First-principles data

Within r²SCAN, I bound to the Si vacancy in nickel monosilicide (Pnma) (remark: not checked against measurements; the lowest interstitial has a host atom off its site, which may take a high barrier to reach; the small cell strains the interstitial, raising its energy) is found to have a base-10 logarithm of the number of vacancies per host atom needed to bind half of the iodine atoms at 100 °C of -59.4, a base-10 logarithm of the number of vacancies per host atom needed to bind half of the iodine atoms at 400 °C of -32.9 and a base-10 logarithm of the number of vacancies per host atom needed to bind half of the iodine atoms at 800 °C of -20.5.

Within RPBE on rescaled r²SCAN geometries, I trapped at a vacancy of N in TiAlN2 (I41/amd) (remark: not checked against measurements; the small cell strains the interstitial, raising its energy; the small cell strains the trapped impurity, raising its energy) is found to have a base-10 logarithm of the number of vacancies per host atom needed to bind half of the iodine atoms at 100 °C of -70.1, a base-10 logarithm of the number of vacancies per host atom needed to bind half of the iodine atoms at 400 °C of -38.7 and a base-10 logarithm of the number of vacancies per host atom needed to bind half of the iodine atoms at 800 °C of -24.1.

I bound to the Al vacancy in IrAl (Pm-3m) was studied in RPBE on rescaled r²SCAN geometries (remark: not checked against measurements; the real crystal is probably full of vacancies, unlike this ideal one; the small cell strains the interstitial, raising its energy), where its base-10 logarithm of the number of vacancies per host atom needed to bind half of the iodine atoms at 100 °C equals -87.9, its base-10 logarithm of the number of vacancies per host atom needed to bind half of the iodine atoms at 400 °C equals -48.6 and its base-10 logarithm of the number of vacancies per host atom needed to bind half of the iodine atoms at 800 °C equals -30.4.